First-principles data

S-substituted monoclinic HfO2(-111) (3.1 O/nm² replaced, initially bare surface), A = 1.31 nm² per surface cell / rev-vdW-DF2//r²SCAN+rVV10 / surface-modification-induced change in vacuum level relative to the electrostatic potential at the slab center: 0.82 eV
Hf0.5Zr0.5O2 (polar orthorhombic, Pca2_1) co-doped with Ga on 3.12% and Sc on 3.12% of cation sites, with charge-compensating vacancies on 1.56% of the O sublattice, fully relaxed, one Hf15Zr15GaScO63 SQS, uniform switching through the tetragonal P4_2/nmc structure / r²SCAN+rVV10 / anion switching displacement relative to the cations (mean): 0.519 Å / mean effective charge of an anion over its switching displacement: -1.96 e